Computed values

Crystal  Case  Functional  Remark  Result
gas-phase ion-pair formation e⁻ + GaMe2(nBu) → GaMe2⁺ + nBu⁻ + e⁻  -  r2SCAN-D4//ωB97X-D3(BJ)  not checked against measurements  thermodynamic threshold (T = 0 K) 9.00 eV
amorphous SiO2 slab bearing 4.1 OH per square nanometer of surface  band of the C-H stretch of CH3 bonded to N (the lower in wavenumber of 2 such; 2 modes per cell) at the reacting site after the step O-H* + SiMe2(NMe2)2 → O-SiMe(NMe2)2* + CH4, 1.5 nm² cell  r2SCAN+rVV10  such values missed their lab check in r2SCAN+rVV10; one small patch, and a learned potential made the glass; the product may have lower forms  intensity-weighted mean harmonic frequency 2953 cm-1; 0→1 transition wavenumber (Morse oscillator estimate) 2826 cm-1; harmonic wavenumber after deuteration (H → D) 2131 cm-1